First-principles data

Crystal; Space group; Functional; Remark; Ratio of bulk modulus to shear modulus; P-wave velocity V_P [km s⁻¹]; Sound velocity v_T (shear mode) [km s⁻¹]; Average acoustic velocity [km s⁻¹]; T_D [K]; Minimum lattice thermal conductivity [W/m·K]
Cu5Zn5Zr2; #47; r²SCAN; metallic, and in good metals electrons carry most of the heat; 1.97; 5.33; 2.93; 3.27; 401; 1.1
Hf2Ni9Sc; #123; r²SCAN; metallic, and in good metals electrons carry most of the heat; 2.02; 5.47; 2.99; 3.33; 427; 1.2
P2Se6Zr; #146; r²SCAN+rVV10; -; 1.42; 2.84; 1.71; 1.90; 188; 0.39
Ba5Cr3O13; P21; r²SCAN+U; -; 2.32; 4.34; 2.27; 2.54; 291; 0.73
sodium aluminium diphosphate (NaAlP2O7); #14; r²SCAN; -; 1.54; 7.70; 4.55; 5.04; 676; 1.9
Ba2CoO6Sb; #139; r²SCAN+U; -; 1.51; 6.00; 3.56; 3.94; 495; 1.3
F6NiPd; #148; r²SCAN+U; -; 1.42; 4.43; 2.67; 2.95; 387; 1.1
B6Co2Dy5; #166; r²SCAN; metallic, and in good metals electrons carry most of the heat; 1.37; 4.94; 3.01; 3.32; 402; 1.0
AuCo2Nb2; #127; r²SCAN; metallic, and in good metals electrons carry most of the heat; 2.08; 5.30; 2.87; 3.20; 389; 1.0
Ge4La5; #62; r²SCAN; metallic, and in good metals electrons carry most of the heat; 2.09; 3.83; 2.07; 2.31; 224; 0.47
AlGaZr4; #124; r²SCAN; metallic, and in good metals electrons carry most of the heat; 1.97; 5.43; 2.99; 3.33; 361; 0.84
Ca4LaMg5; P4/mmm; r²SCAN; metallic, and in good metals electrons carry most of the heat; 1.75; 4.69; 2.67; 2.97; 280; 0.56
O3SbSc; #160; r²SCAN; -; 2.44; 5.31; 2.73; 3.06; 371; 0.99
N2SnZr3; #194; r²SCAN; metallic, and in good metals electrons carry most of the heat; 1.71; 6.49; 3.72; 4.13; 494; 1.2
CoO6ReSr2; #14; r²SCAN+U; -; 2.56; 5.70; 2.89; 3.24; 417; 1.2
C15H10BF2NO; #2; r²SCAN+rVV10; -; 2.51; 3.69; 1.88; 2.11; 301; 0.95
Ga7SiSr2; #115; r²SCAN; metallic, and in good metals electrons carry most of the heat; 2.00; 4.25; 2.33; 2.59; 280; 0.65
Er3NiSi3; #12; r²SCAN; metallic, and in good metals electrons carry most of the heat; 1.48; 5.02; 2.99; 3.31; 370; 0.86
AuIn4Y5; #123; r²SCAN; metallic, and in good metals electrons carry most of the heat; 2.37; 3.83; 1.99; 2.22; 224; 0.50
PS5Y6; #12; r²SCAN; metallic, and in good metals electrons carry most of the heat; 1.79; 5.95; 3.37; 3.75; 401; 0.91
O4PtRu; #65; r²SCAN; -; 2.72; 6.50; 3.23; 3.63; 489; 1.5
C18H30O2; #2; r²SCAN+rVV10; -; 1.92; 4.09; 2.27; 2.52; 379; 1.2
C6H14O6; P21; r²SCAN+rVV10; -; 2.45; 4.81; 2.47; 2.77; 424; 1.4
Ag4O5Te; #87; r²SCAN; -; 2.77; 4.22; 2.08; 2.34; 291; 0.81
Mg2YZn4; #71; r²SCAN; metallic, and in good metals electrons carry most of the heat; 2.14; 4.47; 2.40; 2.68; 299; 0.72
HgSeSn; #63; r²SCAN+rVV10; metallic, and in good metals electrons carry most of the heat; 2.27; 2.30; 1.21; 1.36; 134; 0.29
IrPtSi; #216; r²SCAN; metallic, and in good metals electrons carry most of the heat; 2.58; 5.06; 2.56; 2.87; 346; 0.93
Sc4MgNi; F-43m; r²SCAN; metallic, and in good metals electrons carry most of the heat; 2.82; 5.39; 2.64; 2.97; 318; 0.77
CoZn6; #225; r²SCAN; metallic, and in good metals electrons carry most of the heat; 2.52; 4.59; 2.34; 2.62; 322; 0.88
AlMnTa; #74; r²SCAN; metallic, and in good metals electrons carry most of the heat; 1.17; 5.73; 3.62; 3.99; 482; 1.2
C15H10N4; P-1; r²SCAN+rVV10; -; 2.60; 3.43; 1.73; 1.94; 262; 0.79
Cl7CoCs3; #14; r²SCAN+U+rVV10; -; 2.22; 2.96; 1.57; 1.75; 168; 0.35